Relaxed structures from a DFT study of N on Si's site at the C core of the 30° Shockley partial in SiC (F-43m)

They can include metastable forms and reference structures, such as a clean host or a free molecule. Learned potentials proposed many of the starting structures, and made any amorphous part.

The defect in the dipole's cell (C288NSi287, charge -1), relaxed in r2SCAN:
576
Lattice="16.4965 -15.1155 0.7512 15.6266 15.1155 -0.6638 0 0 12.3218" pbc="T T T"
C 9.609 7.218 -0.273
Si 20.342 5.356 -0.166
C 20.325 7.236 -0.167
Si 11.405 7.846 -0.187
Si 22.094 7.874 -0.227
C 11.426 9.743 -0.166
C 16.853 2.198 -0.057
Si 13.263 2.817 -0.094
Si 18.617 2.834 -0.081
C 13.22 4.705 -0.142
C 18.574 4.719 -0.122
Si 15.002 5.336 -0.121
C 14.99 7.223 -0.129
Si 16.773 7.855 -0.123
C 16.78 9.741 -0.095
Si 13.223 10.368 -0.103
Si 18.56 10.374 -0.107
Si 11.62 0.292 0.033
C 13.271 12.26 -0.031
C 18.569 12.254 -0.039
Si 15.072 12.898 -0.008
C 9.897 -0.35 0.113
Si 9.901 -2.22 0.154
Si 20.633 -2.188 0.176
C 22.522 -5.338 0.316
Si 8.201 -4.734 0.308
C 8.074 -2.833 0.261
C 24.323 -2.763 0.334
Si 24.317 -4.686 0.387
C 6.455 -5.378 0.469
Si 4.697 -2.207 0.635
Si 26.151 -2.176 0.655
C 4.753 -0.331 0.718
Si 3.056 0.32 0.766
C 31.68 -0.321 0.853
Si 29.927 0.317 0.901
C 3.233 2.211 0.922
C 26.303 -0.287 0.956
Si 5.062 2.8 0.988
Si 26.522 2.898 1.134
C 5.1 4.702 1.055
C 26.544 4.769 1.161
Si 6.906 5.304 1.188
Si 8.71 7.865 1.241
C 8.778 2.147 1.33
C 24.751 2.35 1.255
C 10.525 4.696 1.33
Si 22.995 5.398 1.285
C 22.982 7.266 1.293
Si 10.557 2.8 1.389
Si 21.271 2.851 1.401
C 15.903 4.71 1.427
C 21.236 4.734 1.365
Si 12.312 5.329 1.382
Si 17.677 5.342 1.418
C 12.306 7.222 1.367
C 17.659 7.225 1.413
Si 14.094 7.85 1.409
Si 19.435 7.856 1.387
C 14.108 9.741 1.437
C 19.43 9.736 1.415
C 23.089 -0.309 1.49
Si 19.599 0.322 1.548
C 14.177 2.192 1.469
C 19.516 2.207 1.464
Si 15.948 2.823 1.471
Si 15.896 10.37 1.457
C 15.929 12.261 1.524
Si 17.713 12.9 1.524
C 12.511 -0.328 1.598
C 17.845 -0.317 1.578
Si 8.949 0.271 1.629
Si 14.268 0.305 1.569
Si 24.728 0.531 1.591
C 14.399 -12.903 1.692
Si 16.183 -12.271 1.674
C 16.231 -10.381 1.728
Si 18.018 -9.755 1.741
C 14.446 -5.347 1.736
Si 16.218 -4.719 1.727
C 10.792 -2.847 1.718
C 16.171 -2.834 1.675
Si 12.572 -2.211 1.668
Si 17.94 -2.203 1.676
Si 12.69 -9.734 1.772
C 12.691 -7.855 1.783
C 18.033 -7.864 1.76
Si 14.464 -7.23 1.755
Si 19.821 -7.241 1.797
C 19.813 -5.349 1.776
Si 10.871 -4.721 1.78
Si 21.6 -4.715 1.826
C 21.559 -2.824 1.761
Si 23.335 -2.159 1.784
C 7.337 -0.439 1.832
C 23.417 -7.894 1.917
Si 9.125 -7.214 1.869
C 9.097 -5.324 1.859
C 25.222 -5.335 1.964
Si 5.573 -4.749 2.034
Si 7.311 -2.233 1.964
Si 27.028 -4.73 2.114
C 5.565 -2.883 2.106
C 27.068 -2.836 2.191
Si 5.769 0.299 2.246
Si 28.886 -2.217 2.269
C 2.18 -0.32 2.296
Si 0.436 0.317 2.336
C 29.029 -0.323 2.42
Si 27.296 0.324 2.505
C 5.96 2.181 2.537
C 27.377 2.224 2.643
Si 25.659 5.397 2.719
Si 7.804 2.737 2.792
Si 23.89 2.953 2.824
C 7.81 4.662 2.77
C 23.876 4.805 2.813
Si 9.604 5.314 2.842
C 9.609 7.225 2.809
C 22.164 2.227 2.94
C 13.221 4.706 2.939
Si 20.343 5.353 2.915
C 20.325 7.233 2.913
Si 11.405 7.851 2.894
Si 22.096 7.873 2.856
C 11.422 9.749 2.916
Si 22.224 0.334 3.04
C 11.488 2.18 2.966
C 16.856 2.198 3.022
Si 13.265 2.816 2.99
Si 18.618 2.833 2.999
C 18.575 4.717 2.957
Si 15.003 5.335 2.961
C 14.989 7.223 2.952
Si 16.77 7.853 2.958
C 16.776 9.74 2.987
Si 13.219 10.37 2.981
Si 18.556 10.371 2.974
C 18.581 12.26 3.038
C 15.188 -0.321 3.115
C 20.487 -0.309 3.116
Si 11.604 0.293 3.134
Si 16.942 0.311 3.102
C 13.259 12.262 3.055
Si 15.056 12.898 3.079
C 17.053 -12.902 3.205
Si 18.852 -12.273 3.22
C 13.495 -2.84 3.211
C 18.856 -2.833 3.241
Si 15.261 -2.206 3.196
C 9.851 -0.349 3.22
Si 13.527 -12.265 3.251
C 13.567 -10.376 3.297
C 18.904 -10.382 3.284
Si 20.703 -9.769 3.338
Si 15.346 -9.748 3.276
C 15.356 -7.861 3.292
Si 11.799 -7.229 3.33
Si 17.136 -7.234 3.295
C 11.778 -5.353 3.308
C 17.122 -5.347 3.277
Si 13.545 -4.721 3.271
Si 18.902 -4.72 3.298
Si 9.947 -2.221 3.294
Si 20.63 -2.194 3.26
C 10.026 -7.851 3.384
C 20.723 -7.868 3.352
Si 22.519 -7.245 3.429
C 22.524 -5.333 3.396
Si 8.225 -4.738 3.448
C 24.333 -2.752 3.411
C 6.459 -5.373 3.544
Si 24.32 -4.681 3.467
C 8.201 -2.857 3.465
Si 4.738 -2.228 3.674
Si 26.181 -2.187 3.734
C 4.864 -0.334 3.782
Si 3.109 0.311 3.845
C 31.65 -0.321 3.942
C 26.419 -0.318 4.049
Si 29.903 0.318 3.993
Si 24.773 0.529 3.956
C 3.242 2.208 4.003
Si 5.059 2.821 4.067
C 5.098 4.717 4.14
Si 26.536 2.904 4.217
C 26.55 4.771 4.238
C 24.78 2.343 4.341
Si 6.905 5.315 4.269
Si 8.709 7.869 4.322
C 8.751 2.121 4.413
C 10.518 4.689 4.411
C 21.234 4.731 4.446
Si 22.993 5.395 4.374
C 12.304 7.22 4.447
C 22.985 7.257 4.376
C 14.188 2.195 4.548
C 19.512 2.207 4.545
Si 10.551 2.787 4.469
Si 21.267 2.85 4.484
C 15.906 4.711 4.508
Si 12.31 5.325 4.462
Si 17.679 5.341 4.499
C 17.66 7.224 4.493
Si 14.093 7.848 4.489
Si 19.435 7.853 4.467
C 14.107 9.739 4.518
C 19.43 9.731 4.494
Si 15.894 10.369 4.538
C 23.197 -0.273 4.596
Si 14.293 0.308 4.641
Si 19.589 0.321 4.637
Si 15.954 2.826 4.551
C 15.93 12.259 4.601
Si 17.715 12.899 4.598
C 12.555 -0.33 4.662
C 17.838 -0.317 4.662
C 14.39 -12.901 4.775
Si 16.176 -12.269 4.756
C 16.227 -10.378 4.81
Si 18.015 -9.75 4.824
C 18.032 -7.86 4.841
Si 14.464 -7.229 4.834
C 14.447 -5.347 4.814
Si 16.218 -4.719 4.807
C 10.872 -2.866 4.803
C 16.173 -2.834 4.752
C 21.575 -2.81 4.841
Si 12.616 -2.216 4.753
Si 17.939 -2.203 4.756
Si 8.928 0.246 4.795
Si 12.693 -9.732 4.852
C 12.692 -7.855 4.861
Si 9.142 -7.253 4.947
Si 19.822 -7.237 4.879
C 9.137 -5.399 4.935
C 19.816 -5.343 4.857
Si 10.894 -4.742 4.861
Si 21.605 -4.707 4.907
Si 23.364 -2.141 4.872
C 23.417 -7.887 4.999
C 25.221 -5.332 5.046
Si 5.579 -4.762 5.114
Si 7.342 -2.3 5.087
Si 27.026 -4.729 5.201
C 5.574 -2.897 5.172
C 27.063 -2.835 5.287
Si 28.88 -2.21 5.361
C 2.175 -0.32 5.354
Si 0.435 0.317 5.402
Si 5.708 0.288 5.386
C 29.003 -0.315 5.525
Si 27.248 0.338 5.607
C 5.949 2.179 5.613
C 7.336 -0.491 5.662
C 27.374 2.232 5.73
C 7.807 4.667 5.849
Si 25.659 5.383 5.803
Si 7.798 2.747 5.872
Si 23.895 2.909 5.894
C 23.88 4.778 5.889
Si 9.605 5.315 5.922
C 9.61 7.226 5.889
Si 22.098 7.867 5.936
C 11.503 2.181 6.041
C 22.16 2.227 6.017
C 13.225 4.709 6.018
C 18.574 4.717 6.039
Si 15.005 5.337 6.04
Si 20.343 5.352 5.997
C 14.99 7.224 6.032
C 20.325 7.229 5.993
Si 11.406 7.85 5.974
Si 16.771 7.853 6.038
C 11.427 9.746 5.997
Si 22.257 0.345 6.103
C 16.857 2.199 6.105
Si 13.273 2.821 6.067
Si 18.619 2.834 6.081
C 16.777 9.739 6.067
Si 13.224 10.37 6.062
Si 18.558 10.367 6.052
C 13.272 12.261 6.136
C 18.577 12.251 6.112
C 15.188 -0.318 6.205
C 20.503 -0.303 6.181
Si 11.671 0.292 6.189
Si 16.941 0.313 6.188
Si 15.074 12.898 6.163
C 17.052 -12.901 6.283
Si 13.524 -12.264 6.337
Si 18.85 -12.272 6.298
C 13.525 -2.839 6.298
C 18.857 -2.83 6.321
Si 15.275 -2.205 6.281
Si 20.632 -2.188 6.337
C 9.98 -0.371 6.25
C 13.565 -10.374 6.38
C 18.902 -10.381 6.363
Si 20.701 -9.765 6.422
Si 15.344 -9.747 6.359
C 15.354 -7.859 6.374
C 20.721 -7.867 6.436
Si 11.8 -7.235 6.414
Si 17.135 -7.233 6.377
C 11.789 -5.361 6.395
C 17.121 -5.345 6.359
Si 13.551 -4.721 6.355
Si 18.902 -4.719 6.379
Si 10.001 -2.266 6.359
C 10.032 -7.872 6.472
Si 22.517 -7.245 6.512
C 22.521 -5.334 6.479
Si 8.27 -4.818 6.511
Si 24.316 -4.684 6.549
C 8.287 -3.003 6.459
C 24.323 -2.761 6.496
C 6.471 -5.388 6.619
Si 4.722 -2.231 6.738
Si 26.151 -2.175 6.818
C 4.732 -0.336 6.843
Si 3.045 0.318 6.924
C 31.672 -0.321 7.021
C 26.303 -0.286 7.119
Si 29.922 0.318 7.066
C 3.231 2.212 7.083
Si 5.056 2.814 7.144
C 5.097 4.71 7.224
Si 26.522 2.897 7.298
C 26.544 4.766 7.327
C 7.376 -0.518 7.409
C 24.75 2.349 7.418
Si 6.905 5.308 7.353
Si 22.995 5.395 7.448
Si 8.71 7.866 7.403
C 8.787 2.135 7.474
Si 10.564 2.799 7.541
C 10.526 4.696 7.488
C 21.236 4.732 7.528
Si 12.314 5.33 7.542
C 12.308 7.223 7.528
C 22.987 7.257 7.456
Si 19.44 7.86 7.545
C 14.183 2.195 7.631
C 19.517 2.207 7.627
Si 15.952 2.827 7.633
Si 21.271 2.85 7.563
C 15.906 4.713 7.589
Si 17.68 5.344 7.579
C 17.663 7.228 7.573
Si 14.097 7.852 7.57
C 14.114 9.743 7.601
C 19.443 9.738 7.569
Si 15.905 10.372 7.62
C 17.847 -0.316 7.743
C 23.088 -0.309 7.652
Si 9.009 0.247 7.709
Si 14.284 0.308 7.734
Si 19.601 0.322 7.711
C 15.955 12.262 7.692
Si 17.754 12.898 7.69
Si 16.18 -12.27 7.838
C 16.177 -2.832 7.84
Si 12.629 -2.216 7.834
Si 17.943 -2.202 7.84
C 12.54 -0.329 7.761
Si 24.727 0.53 7.754
C 14.396 -12.901 7.856
C 16.228 -10.38 7.892
Si 18.015 -9.753 7.906
Si 12.689 -9.734 7.936
C 12.691 -7.856 7.948
C 18.031 -7.863 7.923
Si 14.463 -7.228 7.918
C 14.447 -5.346 7.901
C 19.811 -5.347 7.939
Si 10.892 -4.739 7.945
Si 16.219 -4.717 7.891
C 10.909 -2.864 7.883
C 21.557 -2.824 7.923
Si 23.334 -2.159 7.946
Si 9.146 -7.255 8.036
Si 19.82 -7.24 7.962
C 9.146 -5.419 8.031
Si 21.598 -4.714 7.989
Si 7.419 -2.338 7.987
C 23.417 -7.892 8.081
C 25.222 -5.334 8.127
Si 5.596 -4.748 8.182
C 5.616 -2.884 8.215
Si 27.028 -4.729 8.276
Si 5.811 0.258 8.284
C 27.067 -2.835 8.354
Si 28.886 -2.217 8.433
C 2.182 -0.324 8.456
Si 0.439 0.314 8.499
C 29.027 -0.322 8.585
Si 27.295 0.324 8.67
C 5.987 2.143 8.668
C 27.376 2.225 8.808
Si 7.812 2.717 8.941
C 7.814 4.647 8.929
Si 25.66 5.394 8.891
Si 23.89 2.954 8.987
C 23.877 4.804 8.977
Si 9.605 5.306 9.002
C 9.61 7.219 8.97
Si 22.104 7.89 9.014
C 11.481 2.172 9.123
C 22.164 2.228 9.103
Si 13.261 2.814 9.15
C 13.22 4.704 9.099
C 18.577 4.722 9.119
Si 15.004 5.337 9.121
Si 20.346 5.361 9.077
C 14.994 7.226 9.113
C 20.331 7.242 9.074
Si 11.405 7.848 9.054
Si 16.779 7.86 9.118
C 11.424 9.747 9.077
C 16.796 9.749 9.148
Si 13.222 10.37 9.142
Si 18.586 10.383 9.131
Si 22.224 0.335 9.202
C 16.857 2.2 9.185
Si 18.619 2.836 9.161
C 13.266 12.263 9.216
C 18.667 12.269 9.212
Si 15.067 12.898 9.239
C 9.825 -0.374 9.325
C 15.189 -0.319 9.285
C 20.487 -0.309 9.279
Si 11.589 0.284 9.271
Si 16.942 0.313 9.268
C 17.056 -12.904 9.367
Si 13.526 -12.264 9.415
Si 18.856 -12.277 9.382
C 18.904 -10.385 9.447
Si 15.345 -9.747 9.44
C 17.121 -5.346 9.442
Si 13.548 -4.719 9.441
C 8.296 -2.911 9.419
C 13.514 -2.838 9.392
C 18.855 -2.832 9.406
Si 9.939 -2.267 9.401
Si 15.269 -2.205 9.368
Si 20.629 -2.194 9.423
C 13.566 -10.375 9.461
Si 20.704 -9.774 9.506
C 15.354 -7.86 9.456
C 20.723 -7.872 9.518
Si 11.799 -7.227 9.5
Si 17.134 -7.233 9.459
C 11.785 -5.353 9.486
Si 18.901 -4.719 9.461
C 10.031 -7.861 9.565
Si 22.518 -7.247 9.593
C 22.523 -5.334 9.558
Si 8.246 -4.69 9.566
Si 24.319 -4.682 9.628
C 24.332 -2.752 9.572
C 6.474 -5.355 9.703
Si 4.868 -2.214 9.821
Si 26.18 -2.187 9.895
C 4.924 -0.334 9.882
Si 3.141 0.302 9.978
C 31.655 -0.322 10.104
Si 24.773 0.53 10.119
C 26.417 -0.318 10.211
Si 29.907 0.318 10.155
C 3.26 2.196 10.158
Si 5.083 2.779 10.22
C 5.108 4.687 10.301
Si 26.536 2.906 10.383
C 26.55 4.774 10.409
Si 6.91 5.3 10.43
C 24.78 2.345 10.504
Si 22.994 5.403 10.534
C 22.983 7.269 10.538
Si 8.709 7.863 10.482
C 8.719 2.045 10.578
Si 10.534 2.753 10.63
Si 21.268 2.853 10.646
C 10.507 4.665 10.57
C 21.235 4.737 10.608
Si 12.304 5.314 10.623
C 12.302 7.213 10.607
Si 14.094 7.846 10.649
Si 19.453 7.877 10.626
C 14.18 2.194 10.709
C 19.513 2.209 10.706
Si 15.951 2.827 10.712
C 15.908 4.715 10.669
Si 17.684 5.35 10.659
C 17.672 7.24 10.654
C 14.112 9.739 10.677
C 19.467 9.777 10.658
Si 15.904 10.371 10.695
C 12.516 -0.328 10.824
C 17.838 -0.317 10.825
C 23.197 -0.273 10.758
Si 14.271 0.306 10.802
Si 19.588 0.323 10.8
C 15.949 12.262 10.756
Si 17.745 12.9 10.751
C 14.392 -12.902 10.936
Si 16.179 -12.27 10.917
C 16.172 -2.833 10.924
Si 12.591 -2.213 10.916
Si 17.938 -2.202 10.922
Si 8.911 0.125 10.906
C 16.228 -10.38 10.971
Si 18.015 -9.752 10.985
Si 12.692 -9.73 11.017
C 12.692 -7.852 11.031
C 18.032 -7.861 11.003
Si 14.464 -7.228 11
Si 19.822 -7.239 11.041
C 14.446 -5.345 10.984
C 19.816 -5.344 11.019
Si 10.878 -4.721 11.025
Si 16.218 -4.718 10.973
C 10.842 -2.849 10.969
C 21.575 -2.811 11.003
Si 23.364 -2.141 11.034
Si 9.132 -7.222 11.111
C 9.116 -5.356 11.102
Si 21.605 -4.707 11.069
C 23.418 -7.898 11.159
C 25.22 -5.336 11.207
Si 5.637 -4.711 11.277
Si 27.026 -4.731 11.361
C 5.72 -2.78 11.444
C 27.062 -2.837 11.446
Si 28.88 -2.211 11.518
C 7.262 -0.802 11.491
C 2.207 -0.32 11.503
Si 5.721 0.227 11.549
Si 0.453 0.315 11.557
N 7.092 -2.138 11.696
C 29.004 -0.316 11.685
Si 27.249 0.337 11.768
C 5.98 2.119 11.781
C 27.376 2.23 11.892
Si 7.806 2.718 12.043
C 7.809 4.647 12.008
Si 25.655 5.399 11.967
Si 23.895 2.913 12.055
C 23.88 4.785 12.05
Si 9.602 5.305 12.083
C 11.487 2.177 12.206
C 22.16 2.229 12.177
C 20.504 -0.303 12.341
Si 16.932 0.311 12.347
Si 22.258 0.346 12.264
C 17.061 -12.904 12.44
Si 15.257 -2.205 12.446
C 15.172 -0.32 12.363
Si 13.526 -12.265 12.497
Si 18.86 -12.278 12.454
C 13.567 -10.376 12.541
C 18.906 -10.386 12.52
Si 15.346 -9.748 12.52
C 15.356 -7.861 12.535
Si 17.136 -7.234 12.538
C 17.123 -5.346 12.521
Si 13.542 -4.718 12.519
Si 18.903 -4.719 12.54
C 13.493 -2.836 12.468
C 18.858 -2.83 12.483
Si 20.706 -9.777 12.578
C 20.723 -7.875 12.593
C 10.021 -7.842 12.64
Si 11.796 -7.223 12.578
C 11.775 -5.347 12.562
Si 22.518 -7.249 12.67
